First-principles data

Within vdW-DF-cx, VSSe in P-6m2 (spins ferromagnetic) is found to have a magnetic moment of 0.24 μB/atom. Within PW91, CrFeO3 in R32 (+2.25% biaxial strain in the (11-20) plane) is found to have a magnetic moment of 0.00 μB/atom. Within DFT-PBE, RuCoNi3Al5 in No. 38 (-1.5% uniaxial strain along [010]) is found to have a magnetic moment of 0.10 μB/atom. Within PBE+U, CdCuCl4 in I-4 is found to have a magnetic moment of 0.16 μB/atom. bcc Fe in Im-3m was studied in TPSS, where its magnetic moment equals 2.37 μB/atom. When Fe (Im-3m) is measured, the saturation moment per atom is 2.2 μB (bcc, 0 K). MnFeGe2 in No. 4 was studied in DFT (r2SCAN), where its magnetic moment equals 1.08 μB/atom. MgFeO2 in No. 166 was studied in DFT-PBE, where its magnetic moment equals 1.00 μB/atom. YMn6Sn6 in No. 191 (+2.4% uniaxial strain along [0001]) was studied in DFT-PBEsol, where its magnetic moment equals 1.03 μB/atom.